Calculations on (Y, W)-codoped t-Hf₀.₅Zr₀.₅O₂ (P42/nmc) with dopants on 12.5% and 6.25% of cation sites, respectively (stress-free, one quasi-random Hf13Zr13Y4W2O64 cell) with r2SCAN+rVV10 (remark: not checked against measurements; the tetragonal cell is distorted, and is tetragonal only on average) yield a Hill bulk modulus of 125 GPa and a Hill shear modulus of 58 GPa.